Cl substituting for Se (site 4 of 6) in BiSb3Se6 [P21/m] (1 in 24) was studied in PBEsol (remark: doubtful), where its substitution energy equals -0.38 eV.
Within HSE06, Hf on the Cu site (Hf_Cu) in L12 CuAu₃ (site fraction 1/8) (remark: doubtful: it includes the strain energy of another functional's geometry) is found to have a substitution energy of -1.05 eV.